Calculated properties

When gaseous SiF3(NEt2) (name: (diethylamino)trifluorosilane) is calculated with ωB97X-D3(BJ), the zero-point energy is 4.095 eV.